Q: What does rev-vdW-DF2//r2SCAN+rVV10 give for the removal of one surface atom as SrF2(g) on initially bare tetragonal SrTiO3(001), TiO2-ended, after replacing 7.4 O per nm² by 2 F each (1.21 nm² cell) (remark: not checked against measurements; a rebuilt layer, which a real surface needn't reach; an upper bound; the slab may be too thin)?
A: The removal energy at the easiest site found, with any ligands taken from the surface is 4.05 eV.

Q: What does RPBE//r2SCAN+rVV10 give for the removal of one surface atom as Ag(g) on initially bare Ag(111), after adsorbing 3.5 O per nm² (0.86 nm² cell) (remark: not checked against measurements; an upper bound)?
A: The removal energy at the easiest site found, with any ligands taken from the surface is 2.34 eV.

Task: estimate the RPBE//r2SCAN+rVV10 result for the removal of one surface atom as CO(g) on diamond(111), with one H on each top C atom, after adsorbing 1.1 O per nm² (0.88 nm² cell) (remark: not checked against measurements; an upper bound).
Answer: removal energy at the easiest site found, with any ligands taken from the surface 4.03 eV

Q: What does rev-vdW-DF2//r2SCAN+rVV10 give for the removal of one surface atom as H2O(g) on rearranged amorphous SiO2 with free OH groups after adsorption of 0.7 HF/nm² (1.45 nm² cell) (remark: not checked against measurements; a rebuilt layer, which a real surface needn't reach; an upper bound; one patch of a glass that a learned potential made)?
A: The removal energy at the easiest site found, with any ligands taken from the surface is 4.61 eV.

Task: estimate the RPBE//r2SCAN+rVV10 result for the removal of one surface atom as NO(g) on ZrN(100), bare before modification, with each of 2.4 N per nm² replaced by 2 O (0.84 nm² cell) (remark: not checked against measurements; a rebuilt layer, which a real surface needn't reach; an upper bound).
Answer: removal energy at the easiest site found, with any ligands taken from the surface 7.23 eV

Q: What does rev-vdW-DF2//r2SCAN+rVV10 give for the removal of one surface atom as SiCl3(g) on bare 2×2-reconstructed Si(111) containing adatoms and rest atoms, following chlorine adsorption to 15.6 × 10¹⁴ cm⁻² (1.53 nm² cell) (remark: not checked against measurements; a rebuilt layer, which a real surface needn't reach; an upper bound)?
A: The removal energy at the easiest site found, with any ligands taken from the surface is 2.11 eV.

Q: What does rev-vdW-DF2//r2SCAN+rVV10 give for the removal of one surface atom as AlI3(g) on Al(100) slab, initially bare, with I surface coverage of 9.4 atoms per square nanometre (1.27 nm² cell) (remark: not checked against measurements; a rebuilt layer, which a real surface needn't reach; an upper bound)?
A: The removal energy at the easiest site found, with any ligands taken from the surface is 1.59 eV.

Task: estimate the RPBE//r2SCAN+rVV10 result for the removal of one surface atom as SiO(g) on O/Si0.5Ge0.5(100)-p(2×2) (buckled dimers) at 6.5 O nm⁻², from the clean surface (1.23 nm² cell) (remark: not checked against measurements; a rebuilt layer, which a real surface needn't reach; an upper bound; one random arrangement of the alloy).
Answer: removal energy at the easiest site found, with any ligands taken from the surface 2.35 eV